Calculated properties

the indium phosphide InP in F-43m, No. 216 (pulled along [100] under a steady isostatic pressure of 4 GPa, otherwise free to deform, stress and strain zeroed after pressurization) was studied in DFT (r2SCAN) (remark: past the first instability in r2SCAN), where its separation of the indium–phosphorus neighbours most extended by the load at 27.5% applied tensile strain equals 2.652 Å, its separation of the indium–phosphorus neighbours most extended by the load at 30% applied tensile strain equals 2.668 Å, its separation of the indium–phosphorus neighbours most extended by the load at 32.5% applied tensile strain equals 2.683 Å, its separation of the indium–phosphorus neighbours most extended by the load at 35% applied tensile strain equals 2.696 Å and its separation of the indium–phosphorus neighbours most extended by the load at 37.5% applied tensile strain equals 2.703 Å.